Ca₆CBi₂ (Fm3̄m, No. 225) (temperature: 300) was studied in GGA-PBEsol, where its τ_4ph⁻¹/τ_tot⁻¹ of heat-carrying modes (300 K, BTE, PBEsol) equals 12.2 % and its MFP above which phonons contribute half of κ_L at 300 K from the Boltzmann transport equation with PBEsol equals 21.5 nm.

Within GGA-PBEsol, TlGeTaO₅ (Pna2₁, No. 33) (temperature: 300) is found to have a τ_4ph⁻¹/τ_tot⁻¹ of heat-carrying modes (300 K, BTE, PBEsol) of 17.3 % and a MFP above which phonons contribute half of κ_L at 300 K from the Boltzmann transport equation with PBEsol of 1.0 nm.

Within GGA-PBEsol, HgZnSe₂ (Pna2₁, No. 33) (temperature: 300) is found to have a τ_4ph⁻¹/τ_tot⁻¹ of heat-carrying modes (300 K, BTE, PBEsol) of 27.0 % and a MFP above which phonons contribute half of κ_L at 300 K from the Boltzmann transport equation with PBEsol of 77.2 nm.

Within GGA-PBEsol, CuHgInTe₃ (P222₁, No. 17) (temperature: 300) is found to have a τ_4ph⁻¹/τ_tot⁻¹ of heat-carrying modes (300 K, BTE, PBEsol) of 30.3 % and a MFP above which phonons contribute half of κ_L at 300 K from the Boltzmann transport equation with PBEsol of 61.6 nm.